Simulation summary

Formula	Space group	Case	Method	Remark	Result
PdAu3In3Sn3	P3m1	neutral Sn-on-Au antisite (next to 1 Au, 1 In and 6 Sn), 30-atom cell, from the pure elements	LDA	doubtful: it includes the strain energy of another functional's geometry	formation energy E_f 0.60 eV
GaHf2C	R3m	neutral vacant Hf site (site 2 of 2), 28-atom cell, chemical potentials of the pure elements	PBEsol	-	formation energy E_f 5.38 eV
Sn3Ge13	Cm	neutral Sn vacancy (site 3 of 3), 48-atom cell, Sn-rich	r2SCAN	doubtful: a label or description may not fit the structure that was computed	formation energy E_f 1.60 eV
GaAlBAs3	Cm	(010) surface, 3.8 Å film	r2SCAN+rVV10	-	ionization potential (IP) 5.57 eV